{"compound": "Nb3Ir", "space_group": "Pm-3n", "system": "Cd substituting for Nb, 1 in 24", "method": "r²SCAN", "average DOS within approximately ±0.4 eV of the Fermi level [states/eV per atom]": 0.652}
{"compound": "CoCu6Al", "space_group": "P4/mmm", "system": "neutral Al vacancy, 32-atom cell", "method": "HSE06", "average DOS within approximately ±0.4 eV of the Fermi level [states/eV per atom]": 0.242, "cell spin magnetic moment [μB]": 0.000, "maximum atom-resolved spin moment [μB]": 2.015}
{"compound": "Zn6Au3La2", "space_group": "P31m, trigonal", "system": "neutral zinc monovacancy (8-fold site), 33-atom cell", "method": "r²SCAN", "average DOS within approximately ±0.4 eV of the Fermi level [states/eV per atom]": 0.571}
{"compound": "Al2Ag2La", "space_group": "I4/mmm, tetragonal", "system": "indium substituting for silver, 10% In", "method": "r2SCAN-L", "average DOS within approximately ±0.4 eV of the Fermi level [states/eV per atom]": 0.555}
{"compound": "Sc4Mg5Ca", "space_group": "P4/mmm, tetragonal", "system": "neutral magnesium monovacancy (site 3 of 3), 40-atom cell", "method": "HISS", "average DOS within approximately ±0.4 eV of the Fermi level [states/eV per atom]": 0.720}
{"compound": "La5Si3O", "space_group": "Fmmm, orthorhombic", "method": "r²SCAN", "average DOS within approximately ±0.4 eV of the Fermi level [states/eV per atom]": 0.785}
{"compound": "Cu2LuO4", "space_group": "I41/a, tetragonal", "system": "zinc substituting for copper, 1 in 8", "method": "BEEF-vdW", "average DOS within approximately ±0.4 eV of the Fermi level [states/eV per atom]": 0.315, "spin polarisation of the electronic states near the Fermi level [%]": 31.17, "cell spin magnetic moment [μB]": 2.89, "maximum atom-resolved spin moment [μB]": 0.358}
{"compound": "C15 Cr2Ta", "system": "manganese substituting for chromium, 1 in 16", "method": "PBEsol", "average DOS within approximately ±0.4 eV of the Fermi level [states/eV per atom]": 1.111}
{"compound": "ordered TaAs0.4P0.6", "space_group": "P-6m2, hexagonal", "system": "antimony substituting for phosphorus (site 2 of 2), 1 in 9", "method": "PBEsol", "average DOS within approximately ±0.4 eV of the Fermi level [states/eV per atom]": 0.189}
{"compound": "rutile vanadium dioxide", "space_group": "P42/mnm, tetragonal", "system": "phosphorus substituting for oxygen, 1 in 16", "method": "PBEsol", "average DOS within approximately ±0.4 eV of the Fermi level [states/eV per atom]": 0.442, "spin polarisation of the electronic states near the Fermi level [%]": 65.21, "cell spin magnetic moment [μB]": 6.991, "maximum atom-resolved spin moment [μB]": 1.017}
{"compound": "W4Ta2CN5", "space_group": "P3m1, trigonal", "system": "neutral tungsten monovacancy (site 1 of 4), 48-atom cell", "method": "HSE06", "average DOS within approximately ±0.4 eV of the Fermi level [states/eV per atom]": 0.244}
{"compound": "ZrTiCN", "space_group": "R3m, rhombohedral", "system": "fluorine substituting for nitrogen, 1 in 7", "method": "BLYP", "average DOS within approximately ±0.4 eV of the Fermi level [states/eV per atom]": 0.317}
{"compound": "D022 VAl3", "space_group": "I4/mmm", "system": "Si substituting for V, 1 in 9", "method": "vdW-DF-cx", "average DOS within approximately ±0.4 eV of the Fermi level [states/eV per atom]": 0.466}
{"compound": "AuMoV2", "space_group": "P4/mmm, tetragonal", "system": "neutral vanadium monovacancy, 32-atom cell", "method": "PBEsol", "average DOS within approximately ±0.4 eV of the Fermi level [states/eV per atom]": 1.063}
{"compound": "ThSi2-type YSi2", "space_group": "I41/amd", "method": "PBEsol+U", "average DOS within approximately ±0.4 eV of the Fermi level [states/eV per atom]": 0.429}
{"compound": "HfNb11", "space_group": "Cmmm", "method": "AM05", "average DOS within approximately ±0.4 eV of the Fermi level [states/eV per atom]": 1.422}